Calculated properties

Crystal	Symmetry	Theory	Remark	Highest optical phonon frequency at Γ [cm^-1]
Ti-Zn-Al compound Ti3ZnAl2	Cmmm	PET-OMAD-S (machine-learned potential)	without LO-TO splitting	320